First-principles data

Formula & Symmetry & Case & Method & Result \\
\hline
VZrHfS$_6$ & Cm, monoclinic & AFM, alternating (110) planes & HSE06+D3(BJ) & largest spin moment on one atom 1.038 μB \\
PbNiFe$_2$ & P4/mmm, tetragonal & - & PET-OMat-S (machine-learned potential) & formation energy 0.33 eV/atom \\